First-principles data

[transition-state theory on ωB97M-V//r2SCAN+rVV10 with a CCSD(T) cluster correction] H-terminated Si(100)-(2×1), one H per dimer atom, etch step (*Si)2(*SiH)SiH + H2O(g) + NH3(g) → (*Si)2(*SiH)Si(OH) + H2(g) + NH3(g) (H2O replacing H, with NH3 as the proton's relay), 1.18 nm² cell (remark: r2SCAN+rVV10 missed its lab check on barriers; the saddle may be that of another motion): log10 of the kinetic constant in s⁻¹ for the adsorbed molecule passing over the barrier at 25 °C = -5.9, log10 of the kinetic constant in s⁻¹ for the adsorbed molecule passing over the barrier at 250 °C = 1.1, log10 of the kinetic constant in s⁻¹ for the adsorbed molecule passing over the barrier at 600 °C = 4.7
[transition-state theory on RPBE//r2SCAN+rVV10] (OH + H)/Si0.5Ge0.5(100) (one Si–OH and one Ge–H per dimer, alternate sides of the row), etch step (*Ge)2(*GeH)Si(OH) + HF(g) + HF(g) → (*Ge)2(*GeH)SiF + HF(g) + H2O(g) (HF replacing OH, with a second HF as the proton's relay), at the Si that starts bonded to O at 1.66, Ge at 2.39, Ge at 2.39 and Ge at 2.46 Å, whose 1.66 Å bond breaks, 1.22 nm² cell (remark: r2SCAN+rVV10 missed its lab check on barriers; one random arrangement of the alloy): log base 10 of the per-second reaction rate constant of the adsorbed species at 25 °C = -4.6, log base 10 of the per-second reaction rate constant of the adsorbed species at 250 °C = 2.4, log base 10 of the per-second reaction rate constant of the adsorbed species at 600 °C = 6.1